First-principles data

At the r2SCAN meta-GGA level, a nitrogen atom occupying a carbon lattice site (N(C)) (site 5 of 6) in TiMo3Si2C6 (P3m1) (substituted fraction x = 1/24) shows an a of 3.153 angstrom, a c lattice constant of 16.66 angstrom, an average of the 4 shortest interatomic distances from the doping site of 1.994 angstrom and a relative variation of the volume per atom of -0.265 %.

At the WC level, Ca2ScAgTe4 (P2/m) (remark: doubtful: it includes the strain energy of another functional's geometry) shows an enthalpy of formation of -1.13 eV per atom.

According to r2SCAN meta-GGA, Cu8Al (I4/mmm) has an a of 7.622 angstrom, a c lattice constant of 3.633 angstrom, a mass per unit volume of 8.425 g/cm^3, a ⟨dNN⟩ of 2.530 angstrom and a minimum atomic pair distance r_min of 2.523 angstrom.

At the PBE0 level, a silicon atom occupying an arsenic lattice site (Si(As)) in BiAsSe3 (R3m) (substituted fraction x = 1/7) shows a net spin magnetisation per cell of 1 μ_B and a largest atomic spin magnetic moment of 0.222 μ_B.

At the r2SCAN meta-GGA level, Y6Pd3In23Sn (P2/m) shows an electronic DOS in a window of about ±0.4 eV centered on the Fermi energy of 0.354 states/eV per atom.

Experimentally, Pb0.5Sr0.5TiO3 (alloy) has an optical gap of 3.55 eV (film). According to DD-r2SCANH, a neutral missing oxygen atom (v(O)) (site 1 of 6) in SrPbTi2O6 (C2/m) (supercell size: 40 atoms) has a calculated width of the largest electronic gap close to EF of 2.435 eV and a calculated E_gap (HOMO-LUMO) of 1.992 eV.

At the PBEsol+D3 level, CuI2Br (P21/m) shows a calculated minimum direct energy gap of 0.747 eV.

At the BLYP level, Ba2CaNi3Sn3Ge6 (Fmm2) shows an electronic DOS in a window of about ±0.4 eV centered on the Fermi energy of 0.412 states/eV per atom.

According to r2SCAN meta-GGA, a cesium atom occupying a barium lattice site (Cs(Ba)) in BaCuSi (P2_13) (substituted fraction x = 1/8) has an energy of substitution of 1.83 eV.

According to r2SCAN meta-GGA, Y3Co2Ni (P4/mmm) has a magnetic moment per atom of 0.19 μB/atom.

According to EV93, a neutral missing oxygen atom (v(O)) (site 1 of 2) in K2Zn3O4 (C2/c) (supercell size: 36 atoms) has a calculated width of the largest electronic gap close to EF of 2.015 eV and a calculated E_gap (HOMO-LUMO) of 2.015 eV.

At the HSE06 hybrid DFT level, a (11-20) slab of MgCuAs (approximately 8 Å thick, indexed in the unit cell of the ordered structure) shows a calculated E_gap of 0.67 eV.

According to HSE06 hybrid DFT, the (101) surface of WCo3Al2 (P4/mmm) (7.9 Å film) has a work function Φ of 4.05 eV.

At the GGA-PBEsol level, the (11-20) surface of La6Co2Pd (P-31m) (3.5 Å film) shows a γ_surf of 0.92 J/m².

According to HSE06 hybrid DFT, A15 V3Au (Pm-3n) has an electronic DOS in a window of about ±0.4 eV centered on the Fermi energy of 0.826 states/eV per atom.

According to DFT-LDA, a CuAl5(101) slab (P4/mmm) (t_film = 5.4 Å) has an electronic DOS in a window of about ±0.2 eV centered on the Fermi energy of 0.488 states/eV per atom.

At the DFT-LDA level, a MgGaAs(100) slab (C2) (t_film = 11.1 Å) shows a CBM depth below vacuum of 4.35 eV.

According to HSE06 hybrid DFT, a LaRhGe(010) slab (C2/m) (t_film = 8.8 Å) (remark: doubtful: it includes the strain energy of another functional's geometry) has a γ_surf of 1.44 J/m².

According to GGA-PBEsol, a neutral Cl vacancy in Sr2HFCl2 (P-4m2) (24-atom cell) has a net spin magnetisation per cell of 1 μ_B and a largest atomic spin magnetic moment of 0.019 μ_B.

According to r2SCAN meta-GGA, Ge substituting for Ga (site 3 of 3) in ScRh6Ga5 (C2/m) (1 in 15) has an a of 4.287 angstrom, a length of lattice vector b of 12.84 angstrom, a c lattice constant of 6.087 angstrom, an average of the 8 shortest interatomic distances from the doping site of 2.568 angstrom and a relative variation of the volume per atom of 0.192 %.

According to r2SCAN meta-GGA, a gold atom occupying a copper lattice site (Au(Cu)) (next to 4 Cr and 8 Pt) in CrPt4Cu3 (C2/m) (substituted fraction x = 1/12) has an electronic DOS in a window of about ±0.4 eV centered on the Fermi energy of 0.639 states/eV per atom, a net spin magnetisation per cell of 12.99 μ_B and a largest atomic spin magnetic moment of 3.105 μ_B.

According to HISS+SOC, a Ta2VC2(11-20) slab (R-3m) (t_film = 4.6 Å) has a work function Φ of 3.60 eV.

According to HSE06 hybrid DFT, a neutral missing magnesium atom (v(Mg)) (site 2 of 3) in SrMg6In6 (C2/m) (supercell size: 26 atoms) has an electronic DOS in a window of about ±0.4 eV centered on the Fermi energy of 0.374 states/eV per atom.

According to GGA-PBEsol, an iron atom occupying a copper lattice site (Fe(Cu)) in WPt9Cu2 (P4/mmm) (substituted fraction x = 1/8) has an electronic DOS in a window of about ±0.4 eV centered on the Fermi energy of 0.879 states/eV per atom, a spin polarization near EF of -0.16 % and a largest atomic spin magnetic moment of 3.286 μ_B.

According to r2SCAN meta-GGA, a magnesium atom occupying a tin lattice site (Mg(Sn)) in BaNi2SnSb (P4/nmm) (doped with 10% magnesium) has an a of 4.549 angstrom, a c lattice constant of 10.57 angstrom, an average of the 4 shortest interatomic distances from the doping site of 2.733 angstrom and a relative variation of the volume per atom of -0.062 %.

At the r2SCAN meta-GGA level, Ba3PbTi2Nb2O12 (I4mm) shows a mass per unit volume of 6.870 g/cm^3, a ⟨dNN⟩ of 2.167 angstrom, an a of 5.718 angstrom, a c lattice constant of 16.16 angstrom, a mean separation ⟨d⟩ between lead and its 12 closest neighbors of 2.864 angstrom and a mean separation ⟨d⟩ between barium and its 12 closest neighbors of 2.860 angstrom.

According to r2SCAN+D3(BJ)-ATM, Rb2PdO2 (Immm) has a calculated minimum direct energy gap of 1.771 eV.

According to r2SCAN+SOC, a neutral missing barium atom (v(Ba)) in BaGa2Ge2 (Cmcm) (30-atom supercell, referenced to the pure elements) (remark: doubtful: it includes the strain energy of another functional's geometry) has an E_f of 3.05 eV.

At the PBE0 level, TiSnPt2S8 (P2/m) shows a calculated width of the largest electronic gap close to EF of 0.660 eV and a calculated E_gap (HOMO-LUMO) of 0.660 eV.

According to DD-r2SCANH, a neutral missing phosphorus atom (v(P)) (site 2 of 4) in Ga3Al3P4As2 (Cm) (supercell size: 36 atoms) has a calculated width of the largest electronic gap close to EF of 0.971 eV and a calculated E_gap (HOMO-LUMO) of 0.000 eV.

At the TASK level, an AgHgSI(010) slab (P2_12_12_1) (t_film = 7.6 Å) shows a calculated minimum direct energy gap of 2.737 eV.

At the r2SCAN meta-GGA level, a (010) slab of Sr2Ag2Ge (thickness: approx. 12 Å, indexing: ordered cell, substitution: Zn for outermost Ag) shows an electronic DOS in a window of about ±0.2 eV centered on the Fermi energy of 0.399 states/eV per atom.